Calculated properties

Within r²SCAN+SOC, MgHfBi in P4/nmm is found to have an energy of formation of -0.28 eV per atom.

Within HSE03, Hf3ZrPd2 in P4mm is found to have a density of states within about 0.4 eV of the Fermi level of 0.590 states/eV per atom.

Within r²SCAN+SOC, Ti<sub>2</sub>Ir intermetallic in I4/mcm (on the lattice of Zr2Ir) is found to have a density of states within about 0.2 eV of the Fermi level of 1.131 states/eV per atom.

Within DFT-HSE06, the yttrium indium gallium nitride Y<sub>2</sub>In<sub>2</sub>GaN<sub>5</sub> in R-3m is found to have an energy of formation of -0.58 eV per atom.